Computed values

Fe–Nb–P amorphous alloy (71 at.% Fe, 12 at.% Nb and 17 at.% P) was studied in r2SCAN (remark: a learned potential made the glass), where its density equals 7.38 g/cm^3.
Fe–Co–P amorphous alloy (72 at.% Fe, 11 at.% Co and 17 at.% P) was studied in r2SCAN (remark: a learned potential made the glass), where its density equals 7.317 g/cm^3, its mean coordination equals 12.35, its average nearest-neighbor bond length equals 2.557 angstrom and its formation energy E_f equals -0.085 eV/atom.
Within r2SCAN+rVV10, amorphous Al62Si29Hf9 oxide (remark: a learned potential made the glass) is found to have a density of 3.521 g/cm^3, an E of 118.843 GPa, an average number of nearest neighbors per cation of 4.507, an average nearest-neighbor bond length of 1.801 angstrom and a formation energy E_f of -3.158 eV/atom.
amorphous Ge28Sb16Te56 was studied in r2SCAN+rVV10 (remark: a learned potential made the glass), where its density equals 5.675 g/cm^3, its E equals 23.605 GPa, its mean coordination equals 2.856, its average nearest-neighbor bond length equals 2.795 angstrom and its formation energy E_f equals 0.043 eV/atom.
amorphous B56Si44 oxide was studied in r2SCAN+rVV10 (remark: a learned potential made the glass), where its density equals 2.061 g/cm^3, its E equals 39.822 GPa, its average number of nearest neighbors per cation equals 3.436, its average nearest-neighbor bond length equals 1.495 angstrom and its formation energy E_f equals -2.728 eV/atom.
Within r2SCAN+rVV10, a-SiAlBTiOx (Si:Al:B:Ti = 62:15:14:9) (remark: a learned potential made the glass) is found to have a density of 2.315 g/cm^3, an E of 59.931 GPa, an average number of nearest neighbors per cation of 3.932, an average nearest-neighbor bond length of 1.634 angstrom and a formation energy E_f of -2.946 eV/atom.
amorphous Si55Y38Al7 oxide was studied in a learned potential, where its density equals 3.469 g/cm^3, its number density of atoms equals 72.906 atoms/nm³ and its coordination number averaged over all cations equals 5.006.
amorphous Si53Mg47 oxide was studied in r2SCAN+rVV10 (remark: a learned potential made the glass), where its density equals 2.709 g/cm^3, its E equals 93.637 GPa, its average number of nearest neighbors per cation equals 4.391, its average nearest-neighbor bond length equals 1.833 angstrom and its formation energy E_f equals -2.984 eV/atom.
amorphous zinc silicon oxide (Si/(Zn+Si) = 0.2) was studied in r2SCAN+rVV10 (remark: a learned potential made the glass), where its density equals 4.85 g/cm^3.
Within r2SCAN+rVV10, a-SnAlSiInOx (Sn:Al:Si:In = 44:30:14:12) (remark: a learned potential made the glass) is found to have a density of 5.22 g/cm^3.
a-Ge–As–Se (31 at.% Ge, 38 at.% As and 31 at.% Se) was studied in r2SCAN+rVV10 (remark: a learned potential made the glass), where its density equals 4.728 g/cm^3, its E equals 31.792 GPa, its mean coordination equals 3.007, its average nearest-neighbor bond length equals 2.453 angstrom and its formation energy E_f equals -0.027 eV/atom.
Within r2SCAN+rVV10, a-Sb–Se (41 at.% Sb and 59 at.% Se) (remark: a learned potential made the glass) is found to have a density of 5.23 g/cm^3.
Within r2SCAN+rVV10, a-SnGaSiOx (Sn:Ga:Si = 54:37:9) (remark: a learned potential made the glass) is found to have a density of 5.817 g/cm^3, an E of 124.979 GPa, an average number of nearest neighbors per cation of 5.302, an average nearest-neighbor bond length of 1.984 angstrom and a formation energy E_f of -1.925 eV/atom.
Within r2SCAN+rVV10, amorphous Sn52Zn28Ge20 oxide (remark: a learned potential made the glass) is found to have a density of 5.96 g/cm^3.
a-TaLaAlTeOx (Ta:La:Al:Te = 21:19:7:53) was studied in r2SCAN+rVV10 (remark: a learned potential made the glass), where its density equals 5.849 g/cm^3, its E equals 54.735 GPa, its average number of nearest neighbors per cation equals 5.039, its average nearest-neighbor bond length equals 2.116 angstrom and its formation energy E_f equals -2.187 eV/atom.
Within r2SCAN+rVV10, a-SnGaOx (Sn:Ga = 72:28) (remark: a learned potential made the glass) is found to have a density of 6.277 g/cm^3, an E of 126.596 GPa, an average number of nearest neighbors per cation of 5.563, an average nearest-neighbor bond length of 2.031 angstrom and a formation energy E_f of -1.801 eV/atom.